DFT results

## Ag substituting for one Pd atom at a depth of 4.5 Å in Pd(111)
rev-vdW-DF2 results
height of Ag above the clean surface's top atoms: -4.50 Å
displacement of Ag from the lattice site: 0.01 Å
distance from Ag to the nearest Pd: 2.77 Å
Bader charge of Ag: 0.12 e
largest displacement of a host atom: 0.03 Å

## Ag in place of one Rh atom 0.5 Å below the Si-terminated MnP-type RhSi(011) surface, axes b < a < c
rev-vdW-DF2 results
height of Ag above the clean surface's top atoms: -0.13 Å
displacement of Ag from the lattice site: 0.41 Å
distance from Ag to the nearest Si: 2.49 Å
distance from Ag to the nearest Rh: 2.83 Å
Bader charge of Ag: -0.18 e
largest displacement of a host atom: 0.18 Å

## single Ag-for-Ta substitution 0.8 Å under the terminating Si plane of TaSi2(10-12)
rev-vdW-DF2 results
height of Ag above the clean surface's top atoms: -0.65 Å
displacement of Ag from the lattice site: 0.14 Å
distance from Ag to the nearest Si: 2.64 Å
distance from Ag to the nearest Ta: 3.22 Å
Bader charge of Ag: -0.18 e
largest displacement of a host atom: 0.90 Å

## single substitutional Ag impurity in the surface plane of Ta(110)
rev-vdW-DF2 results
height of Ag above the clean surface's top atoms: 0.07 Å
displacement of Ag from the lattice site: 0.07 Å
distance from Ag to the nearest Ta: 2.85 Å
Bader charge of Ag: -0.77 e
largest displacement of a host atom: 0.09 Å